According to r²SCAN+rVV10, CsKSe in Pnma has a mh* along b of 3.1 m0, an a-axis hole effective mass of 4.9 m0 and a hole mass parallel to the c-axis of 9.5 m0. According to r2SCAN meta-GGA, Rb2Mg(H2P2O7)2·2H2O in P-1 has a hole mass mh at 13° off the b-axis of 32 m0 and a hole effective mass at 5° from the a axis of 42 m0.